Simulation summary

r²SCAN on r²SCAN+rVV10 geometries gives a surface Ir atom (bonded to H and 9 Ir; 1.2 Å below the adsorbate-free surface's top heavy atom) beside reacted pyridine (split into C5H4N (on Ir and O) and H (on Ir)) on Ir(111) slab with a p(2×2) array of O adatoms in threefold fcc positions (¼ monolayer) (adsorbed at a surface density of 0.98 × 10¹⁴ per cm²) (remark: other products may be lower) a ground-state partial charge on Ir from Bader analysis of 0.01 e and a net Bader charge of the core-ionized iridium atom, core-hole charge included of -0.19 e.